Mg3Sn3Se2Te4 (C2/m), +1% uniaxial strain along [001]
functional: DFT-PBEsol
elastic strain energy: 0.420 meV/atom
uniaxial stress σ (positive in tension): 0.499 GPa

AlB8InP6Sb4 (Pm, monoclinic), -2% [010] uniaxial strain
functional: DFT-r2SCAN
elastic strain energy: 4.554 meV/atom
uniaxial stress σ (positive in tension): -4.459 GPa

LiScPdGe (P-43m), -1% biaxial strain in the (111) plane
functional: PET-MAD-S 1.6 (machine-learned potential)
elastic strain energy: 1.861 meV/atom
mean in-plane stress σ∥ (positive = tensile): -1.828 GPa

chalcopyrite-type zinc tin antimonide, +2.4% [110] uniaxial strain
functional: PET-MAD-S 1.6 (machine-learned potential)
elastic strain energy: 3.211 meV/atom
uniaxial stress σ (positive in tension): 1.426 GPa

CrVZrN3 (P3m1), +1.5% biaxial strain in the (0001) plane, other dimensions held
functional: DFT-PBEsol
elastic strain energy: 7.937 meV/atom
mean in-plane stress σ∥ (positive = tensile): 9.092 GPa

AsBGaP (R3m, rhombohedral), (0001) plane strained biaxially by +2.4%
functional: DFT (LDA)
elastic strain energy: 13.48 meV/atom
mean in-plane stress σ∥ (positive = tensile): 5.263 GPa

CrFeO6Sr4 (C2/m, monoclinic), -0.8% [001] uniaxial strain
functional: MACE-MPA-0 (machine-learned potential)
elastic strain energy: 0.383 meV/atom
uniaxial stress σ (positive in tension): -0.841 GPa

Ag3La2Pt3 (Amm2, orthorhombic), (001) plane strained biaxially by +3.6%
functional: PET-OMat-S (machine-learned potential)
elastic strain energy: 17.41 meV/atom
mean in-plane stress σ∥ (positive = tensile): 2.786 GPa

Ba2InSn (Cm, monoclinic), under uniaxial strain of -4.5% in the [100] direction, other dimensions fixed
functional: PET-MAD-S 1.6 (machine-learned potential)
elastic strain energy: 12.24 meV/atom
uniaxial stress σ (positive in tension): -2.002 GPa

β-gallium(III) selenide (Cc, monoclinic), +5.4% shear deformation between [100] and [010]
functional: PET-OMat-S (machine-learned potential)
elastic strain energy: 5.061 meV/atom
shearing stress (τ): 1.155 GPa

AlAs2Ga3P2 (Fmm2, orthorhombic), +1.5% biaxial strain parallel to (100), zero out-of-plane strain
functional: GFN1-xTB (tight binding)
elastic strain energy: 4.716 meV/atom
mean in-plane stress σ∥ (positive = tensile): 2.150 GPa

AlAu4Ga3Zr4 (P-43m, cubic), under uniaxial strain of +3% in the [001] direction, other dimensions fixed
functional: PET-OMat-S (machine-learned potential)
elastic strain energy: 9.399 meV/atom
uniaxial stress σ (positive in tension): 4.644 GPa

AuIrS4 (P2/m, monoclinic), +2.25% biaxial strain parallel to (001), zero out-of-plane strain
functional: MACE-MPA-0 (machine-learned potential)
elastic strain energy: 10.23 meV/atom
mean in-plane stress σ∥ (positive = tensile): 3.511 GPa

In2B2PAs3 (Cm), -0.75% biaxial strain in the (010) plane
functional: DFT-PBEsol
elastic strain energy: 1.280 meV/atom
mean in-plane stress σ∥ (positive = tensile): -1.360 GPa

HgMg2S2Te (P3m1, trigonal), under uniaxial strain of +1% in the [0001] direction, other dimensions fixed
functional: DFT-PBEsol
elastic strain energy: 0.590 meV/atom
uniaxial stress σ (positive in tension): 0.755 GPa

CdPb4Te5 (I4/mmm, tetragonal), (001) plane strained biaxially by +2%
functional: DFT-r2SCAN
elastic strain energy: 8.238 meV/atom
mean in-plane stress σ∥ (positive = tensile): 1.901 GPa

γ′-Co3Ta, -1.5% [111] uniaxial strain
functional: EAM (force field)
elastic strain energy: 2.574 meV/atom
uniaxial stress σ (positive in tension): -4.435 GPa

InIr2Y (P6_3/mmc, hexagonal), +4.5% [1-100] uniaxial strain
functional: DFT-r2SCAN
elastic strain energy: 13.10 meV/atom
uniaxial stress σ (positive in tension): 4.458 GPa

SiBi4Te7 (P-3m1), +0.75% biaxial strain in the (0001) plane
functional: r2SCAN+rVV10
elastic strain energy: 0.816 meV/atom
mean in-plane stress σ∥ (positive = tensile): 0.531 GPa

27H-SiC (P3m1), -0.5% biaxial strain in the (0001) plane
functional: r2SCAN+D3(BJ)-ATM
elastic strain energy: 1.025 meV/atom
mean in-plane stress σ∥ (positive = tensile): -3.234 GPa

HgTe3Zn2 (P1, triclinic), -2.4% [001] uniaxial strain
functional: DFT-r2SCAN
elastic strain energy: 3.098 meV/atom
uniaxial stress σ (positive in tension): -1.487 GPa

rock-salt lutetium bismuthide, -1.5% [001] uniaxial strain
functional: PET-OMAD-S (machine-learned potential)
elastic strain energy: 2.363 meV/atom
uniaxial stress σ (positive in tension): -1.710 GPa

AsIn4PSb2 (I-4, tetragonal), +1.5% shear deformation between [001] and [110]
functional: DFT-r2SCAN
elastic strain energy: 0.772 meV/atom
shearing stress (τ): 0.533 GPa

cubic indium phosphide (F-43m, cubic), +6.75% shear deformation between [001] and [110]
functional: PET-MAD-S 1.6 (machine-learned potential)
elastic strain energy: 14.75 meV/atom
shearing stress (τ): 2.850 GPa

nickel germanide (P2_13, cubic), +2% [111] uniaxial strain
functional: PET-MAD-S 1.6 (machine-learned potential)
elastic strain energy: 1.329 meV/atom
uniaxial stress σ (positive in tension): 1.675 GPa

CoNb2 (P-3m1, trigonal), (0001) plane strained biaxially by -2%
functional: DFT-PBEsol
elastic strain energy: 11.17 meV/atom
mean in-plane stress σ∥ (positive = tensile): -5.717 GPa

AlAs10GaIn8 (Cm, monoclinic), -2% [010] uniaxial strain
functional: PET-OMAD-S (machine-learned potential)
elastic strain energy: 2.431 meV/atom
uniaxial stress σ (positive in tension): -1.465 GPa

antiferrodistortive strontium titanate, (001) plane strained biaxially by -3%
functional: rigid-ion Morse (force field)
remark: doubtful
elastic strain energy: 19.25 meV/atom
mean in-plane stress σ∥ (positive = tensile): -8.965 GPa

Ca3GeO5 (P-43m, cubic), (001) plane strained biaxially by -0.5%
functional: DFT-r2SCAN
elastic strain energy: 0.272 meV/atom
mean in-plane stress σ∥ (positive = tensile): -0.475 GPa

HfRh5 (Cmmm), +1.5% biaxial strain in the (100) plane
functional: DFT-r2SCAN
remark: doubtful
elastic strain energy: 6.694 meV/atom

TlI-type tin monosulfide, (001) plane strained biaxially by +2%
functional: DFT-PBEsol
elastic strain energy: 3.859 meV/atom
mean in-plane stress σ∥ (positive = tensile): 1.333 GPa

rhenium triboride (R-3m, rhombohedral), (0001) plane strained biaxially by -3%
functional: PET-MAD-S 1.6 (machine-learned potential)
elastic strain energy: 28.30 meV/atom
mean in-plane stress σ∥ (positive = tensile): -18.62 GPa